First-principles data

Within r²SCAN, Mo3PtSe2S2Te4 (Cm) is found to have a density of states within about 0.4 eV of the Fermi level of 0.317 states/eV per atom and an energy of mixing from Mo3PtS4Te4 and Mo3PtSe4Te4 in the R3m structure of 5.515 meV/atom.

Within TPSS, Sr3PtAl3Sn2 (P-62m) is found to have a density of states within about 0.4 eV of the Fermi level of 0.454 states/eV per atom.

A neutral vacancy on the zirconium sublattice (V_Zr) (next to 3 Hf, 12 Zn and 1 Zr) in ordered Hf0.25Zr0.75Zn2 (P3m1) (supercell size: 36 atoms) was studied in HSE06, where its density of states within about 0.4 eV of the Fermi level equals 0.688 states/eV per atom.

Within r²SCAN, nickel substituting for silicon (Ni_Si) in Sc5Si3 (P6_3/mcm) (1 in every 12 substituted) is found to have a density of states within about 0.4 eV of the Fermi level of 0.674 states/eV per atom.

Aluminum substituting for gallium (Al_Ga) in Zr4GaSi (I422) (1 in every 4 substituted) was studied in r²SCAN, where its density of states within about 0.4 eV of the Fermi level equals 0.783 states/eV per atom.

Vanadium substituting for tungsten (site 2 of 2) in Ta2W3C5 (Cm) (1 in every 9 substituted) was studied in WC, where its density of states within about 0.4 eV of the Fermi level equals 0.555 states/eV per atom.

CoIrPt4Al8 (C2/m) was studied in HISS, where its density of states within about 0.4 eV of the Fermi level equals 0.121 states/eV per atom.

Within r²SCAN, a neutral Co-on-Fe antisite in Mg2FeCo3 (R-3m) (24-atom cell) is found to have a density of states within about 0.4 eV of the Fermi level of 0.636 states/eV per atom, a spin polarisation near the Fermi level of -50.30 %, a net spin moment of the cell of 28.29 μB and a largest spin moment on one atom of 2.851 μB.

A neutral Si interstitial in ZrNbSi2As2 (P4mm) (24-atom cell) was studied in r²SCAN+SOC, where its density of states within about 0.4 eV of the Fermi level equals 0.298 states/eV per atom.

A neutral vacancy on the antimony sublattice (V_Sb) (4-fold site) in Sr2Ni4SnSb3 (P-4m2) (supercell size: 30 atoms) was studied in HSE06, where its density of states within about 0.4 eV of the Fermi level equals 0.461 states/eV per atom.

Pd12CuSn3 (P4/mmm) was studied in HSE06, where its density of states within about 0.4 eV of the Fermi level equals 0.466 states/eV per atom.

Within HSE12, a neutral vacancy on the platinum sublattice (V_Pt) in PtAuBi6 (C2/m) (supercell size: 32 atoms) is found to have a density of states within about 0.4 eV of the Fermi level of 0.386 states/eV per atom.

Within r²SCAN, a neutral oxygen interstitial (O_i) in Ti6In2N (P-3m1) (supercell size: 27 atoms) is found to have a density of states within about 0.4 eV of the Fermi level of 0.961 states/eV per atom.

Within r²SCAN, a neutral vacancy on the aluminum sublattice (V_Al) in Pd8InAl2 (P-1) (supercell size: 33 atoms) (remark: doubtful: the average over energy may be far from the value at the Fermi level itself, and can even change the other way) is found to have a density of states within about 0.4 eV of the Fermi level of 0.428 states/eV per atom.

Calcium substituting for magnesium (Ca_Mg) (site 1 of 2) in ordered MgW0.5Mo0.5O3 (R3) (1 in every 8 substituted) was studied in PBEsol, where its density of states within about 0.4 eV of the Fermi level equals 0.390 states/eV per atom, its spin polarisation near the Fermi level equals -23.35 %, its net spin moment of the cell equals 7.958 μB and its largest spin moment on one atom equals 1.434 μB.

S substituting for Se in Ti3Se (P1) (1 in 8) was studied in r²SCAN+D3(BJ)-ATM, where its density of states within about 0.4 eV of the Fermi level equals 0.770 states/eV per atom.

Within HSEsol, nitrogen substituting for sulfur (N_S) in Hf2CS (R3m) (with 11.1% nitrogen) is found to have a density of states within about 0.4 eV of the Fermi level of 0.117 states/eV per atom.

Within r²SCAN, silicon substituting for carbon (Si_C) (next to 6 Hf) in Hf2Nb2WC5 (R3m) (1 in every 20 substituted) is found to have a density of states within about 0.4 eV of the Fermi level of 0.275 states/eV per atom.

Within r²SCAN+D3(BJ)-ATM, tellurium substituting for selenium (Te_Se) in YScSe2 (R-3m) (1 in every 14 substituted) is found to have a density of states within about 0.4 eV of the Fermi level of 0.542 states/eV per atom.

W substituting for Fe in D019 Fe3Sn (P63/mmc) (1 in 18) was studied in LAK, where its density of states within about 0.4 eV of the Fermi level equals 0.483 states/eV per atom, its spin polarisation near the Fermi level equals -32.81 %, its net spin moment of the cell equals 45.84 μB and its largest spin moment on one atom equals 2.879 μB.

A neutral Sn vacancy in BaMg6Sn2 (P4/mmm) (36-atom cell) was studied in HSE06, where its density of states within about 0.4 eV of the Fermi level equals 0.299 states/eV per atom.

Within HSEsol, a neutral Au vacancy in RhNiAuIn (F-43m) (32-atom cell) is found to have a density of states within about 0.4 eV of the Fermi level of 0.323 states/eV per atom.

Within BEEF-vdW, a neutral vacancy on the hafnium sublattice (V_Hf) in HfNbN2 (Pbcm) (supercell size: 32 atoms) is found to have a density of states within about 0.4 eV of the Fermi level of 0.344 states/eV per atom.

Gallium substituting for boron (Ga_B) in Mg2B (P-3m1) (1 in every 18 substituted) was studied in v2-sregTM, where its density of states within about 0.4 eV of the Fermi level equals 0.314 states/eV per atom.